Simulation summary

Crystal  Case  Method  Remark  log10 uptake rate on Pt(111) minus log10 uptake rate on SiO2 at 150 °C  log10 uptake rate on Pt(111) minus log10 uptake rate on SiO2 at 250 °C  log10 uptake rate on Pt(111) minus log10 uptake rate on SiO2 at 350 °C
bare Pt(111) versus amorphous SiO2 with 4.1 OH per nm²  initial uptake of Mo(CO)6 with no inhibitor, precursor at 10 Pa  transition-state theory on r2SCAN+rVV10 (no better than guessing on published processes)  this method missed its lab check on sticking probabilities; first steps on ideal surfaces, not a film's selectivity; one patch of a glass that a learned potential made; the slab has a lower form; this approach missed its lab check on selectivity; uptake on Pt(111) may be too high  9.9  8.8  8.1